Simulation summary

1. germanium telluride (10-10) surface (#194), t_film = 18.4 Å: PBE (remark: doubtful) electronic density of states near the Fermi level (within about 0.2 eV) 0.179 states/eV per atom
2. cupric oxide (#131): LDA electronic density of states near the Fermi level (within about 0.2 eV) 0.566 states/eV per atom, avg. Fermi velocity v_F 2.925 10⁵ m/s
3. CuNi (11-20) surface (#187), t_film = 7.4 Å: PBE work function φ 4.48 eV
4. BNbO4 (I41/amd), (110) surface, 4.4 Å film: HSE06@PBE computed E_g (direct) 4.556 eV